First-principles data

| crystal | space group | case | method | result |
|---|---|---|---|---|
| BeZn₃Se₄ | P4̄3m | p-type transport | r2SCAN + SOC | maximum power factor per unit relaxation time (PF/τ) at 300 K 7.9 ×10¹⁰ W/(m K² s); maximum power factor per unit relaxation time (PF/τ) at 600 K 29 ×10¹⁰ W/(m K² s); maximum power factor per unit relaxation time (PF/τ) at 900 K 59 ×10¹⁰ W/(m K² s) |
| half-Heusler SnRhTa | - | T/K = 300 | DFT-r2SCAN | ω at 50% κ_ph accumulation (100 nm grains) 93 cm-1; ω at 90% κ_ph accumulation (100 nm grains) 161 cm-1 |